First-principles data

## CsCoO2 in P4/nmm
MACE-MPA-0+D3(BJ) (machine-learned potential) results
remark: not the ground state
bulk modulus K: 54 GPa

## Ba3TiSn2O9 in P-3m1
rigid-ion Morse (force field) results
modulus of rigidity (Hill average): 89.53 GPa
Hill Young's modulus EH: 225.7 GPa
second-order elastic constant C11: 286.8 GPa
second-order elastic constant C12: 98.46 GPa
second-order elastic constant C13: 85.19 GPa
second-order elastic constant C33: 300.5 GPa

## Ba4Ag2AsP in P2/m
HISS results
remark: doubtful
harmonic average of the effective mass of holes over crystal directions: 0.817 m₀

## LiCaScF6 in P3
DFT (PBEsol) results
total (electronic + ionic) dielectric constant: 16.0

## MgLiVO4 in Cmcm, at 2.5 GPa
DFT (PBEsol) results
minimum optical phonon frequency ω_min at the Γ point (imaginary modes negative): 108.6 cm⁻¹

## Sr2Mg5Ga3 in Amm2
r2SCAN meta-GGA results
enthalpy of formation: -0.27 eV/atom

## Ca2HfNbSb4 in P2/m
DFT (PBEsol) results
V/N: 26.0 Å3/atom

## La2Al2SeS3 in Pm
HISS results
calculated bandgap: 1.88 eV

## IrPdCuGa in F-43m
optB88-vdW results
V/N: 14.0 Å3/atom

## TiAgZn in P-6m2
DFT-LDA results
minimum optical phonon frequency ω_min at the Γ point (imaginary modes negative): 54.15 cm⁻¹

## RbNa2TaSe4 in I-42m
DFT (PBEsol) results
minimum optical phonon frequency ω_min at the Γ point (imaginary modes negative): 40.50 cm⁻¹
average electronic part of the relative permittivity: 4.431
long-wavelength index of refraction (isotropic average): 2.105
birefringence n∥ − n⊥ relative to the optic axis: 0.019

## LaNiAgGa in R3m
HSE06 hybrid DFT results
calculated bandgap: 0.00 eV

## HfSn2S6 in R-3, at 2 GPa
rVV10 results
V/N: 22.4 Å3/atom

## In3Al2P2Sb3 in R3m, on the lattice of Ga3Al2P2Sb3
HSE06 hybrid DFT results
calculated bandgap: 0.00 eV

## Ag3AlIn2Te6 in C2
SevenNet-0 (machine-learned potential) results
bulk modulus K: 36 GPa

## ZnAlPSe in R3m, +1.6% biaxial strain in the (0001) plane
PET-OMAD-S (machine-learned potential) results
total energy per atom referenced to zero strain: 5.148 meV atom⁻¹
average in-plane stress (tensile positive): 2.360 GPa